Computed values

orthorhombic Cs2ZrO3 [Cmcm, No. 63] by r²SCAN0 → magnetic moment 0.0 μB per atom
SiNH [P213] by r2SCAN → magnetic moment 0.0 μB per atom
tetragonal Na4LiTe3 [I4/mcm, No. 140] by r²SCAN+rVV10 → magnetic moment 0.0 μB per atom
monoclinic NaNi3O6 [C2/m, No. 12] by r²SCAN+U → magnetic moment 0.3 μB per atom
MnCuP [Fddd] by r²SCAN+rVV10 → magnetic moment 0.0 μB per atom
monoclinic CsKMnGa4O9 [Cm, No. 8] by r²SCAN+U → magnetic moment 0.0 μB per atom
monoclinic KPdF4 [P21/c, No. 14] by r2SCAN → magnetic moment 0.0 μB per atom
rhombohedral Co3Al3Cr2O12 [R3, No. 146] by r²SCAN+U → magnetic moment 0.0 μB per atom